Calculated properties

Crystal & Space group & Case & Method & Remark & Surface energy [J/m2] & experiment \\
\hline
TaNbO5 & P21/m & (010) surface, 5.7 Å film & DFT (PBE) & doubtful: it includes the strain energy of another functional's geometry & 0.63 & - \\
chalcopyrite CuGaTe2(110) surface & - & 6.4 Å film & WC & doubtful: it includes the strain energy of another functional's geometry & 0.40 & - \\
Ga2BAs3(11-20) surface & #156 & 3.9 Å film & PBE+D3(BJ) & doubtful: it includes the strain energy of another functional's geometry & 0.59 & - \\
In2S3(11-20) surface & #148 & 12.9 Å film & DFT-LDA & - & 0.50 & - \\
Ir2ZnB2 & I4/mmm & (101) surface, 11.5 Å film & MACE-MPA-0 (machine-learned potential) & - & 1.88 & - \\
GeSiO4 & P21/c & (010) surface, 10.9 Å film & MACE-MPA-0 (machine-learned potential) & - & 0.95 & - \\
NaCrSSe(11-20) surface & #160 & 7.4 Å film & DFT-LDA & doubtful: it includes the strain energy of another functional's geometry & 0.93 & - \\
fluorite-type Al2Cu(110) surface & - & 6.1 Å film & rev-vdW-DF2 & doubtful: it includes the strain energy of another functional's geometry & 1.42 & - \\
ZrO2(100) surface & #137 & 5.4 Å film & DFT-LDA & doubtful: it includes the strain energy of another functional's geometry & 2.03 & ZrO2 (tetragonal, P42/nmc): mean surface energy 0.9 J/m² (nanostructure, surface enthalpy, nanocrystalline samples, area from XRD crystallite size, oxide melt solution calorimetry) \\
TlI(110) surface & #225 & 12.6 Å film & PET-MAD-S 1.6 (machine-learned potential) & - & 0.18 & - \\
CdSiN2 & R3m & (11-20) surface, 6.3 Å film & PET-MAD-S 1.6+D3(BJ) (machine-learned potential) & - & 0.75 & - \\
rock-salt ZrN(001) surface & - & 11.4 Å film & DFT-LDA & doubtful: it includes the strain energy of another functional's geometry & 1.84 & - \\
HfSnO4(010) surface & #14 & 9.6 Å film & DFT (PBEsol) & - & 1.38 & - \\
WGeSi(001) surface & #63 & 11.6 Å film & RPBE & doubtful: it includes the strain energy of another functional's geometry & 1.74 & - \\
CsCl-type LiPd(110) surface & #221 & 4.2 Å film & PET-OMat-S (machine-learned potential) & - & 0.95 & - \\
TiSiGe(100) surface & #43 & 6.1 Å film & DFT-LDA & - & 2.24 & - \\
wurtzite CdS & P63mc & (11-20) surface, 6.3 Å film & DFT-LDA & - & 0.56 & - \\
Zn3SSe2(11-20) surface & #156 & 8.0 Å film & PET-OMAD-S (machine-learned potential) & - & 0.40 & - \\
S phase (MgCuAl2) & - & (010) surface plane, 4.6 Å film & r2SCAN meta-GGA & doubtful: it includes the strain energy of another functional's geometry & 1.13 & - \\
ordered ZnS0.75Se0.25(11-20) surface & #156 & 3.8 Å film & DFT-LDA & - & 0.48 & - \\
ZrNbN2(11-20) surface & #187 & 7.7 Å film & r2SCAN+rVV10 & doubtful: it includes the strain energy of another functional's geometry & 2.80 & - \\
zinc-blende CdSe & F-43m & (110) surface, 8.8 Å film & PET-MAD-S 1.6 (machine-learned potential) & - & 0.35 & - \\
MnAl(110) surface & #123 & 7.7 Å film & DFT (PBEsol) & - & 2.19 & - \\
rock-salt InN(001) surface & - & 11.6 Å film & DFT (PBE) & doubtful: it includes the strain energy of another functional's geometry & 0.67 & - \\
wurtzite CuH(10-10) surface & - & 7.3 Å film & PBE+D3 & doubtful: it includes the strain energy of another functional's geometry & 1.04 & - \\
MoSi3C4(11-20) surface & #156 & 6.2 Å film & PET-OMat-S (machine-learned potential) & - & 2.17 & - \\
Tl2BiSbSe4(010) surface & #12 & 8.4 Å film & DFT-LDA & doubtful: it includes the strain energy of another functional's geometry & 0.40 & - \\
wurtzite HgTe(10-10) surface & - & 15.9 Å film & DFT (PBEsol) & - & 0.16 & - \\
NiCu & Pm-3m & (110) surface, 9.8 Å film & EAM (force field) & - & 2.48 & - \\
TaAsO(010) surface & #14 & 5.6 Å film & r2SCAN meta-GGA & - & 0.54 & - \\
Ni(111) surface & - & 6.1 Å film & WC & - & 2.26 & Ni (Fm-3m): mean surface energy 2.385 J/m² (high temperature, printed temperature unit doubtful) \\
lacunar spinel V4GaS8(001) surface & #216 & 4.9 Å film & DFT (PBE) & - & 0.29 & - \\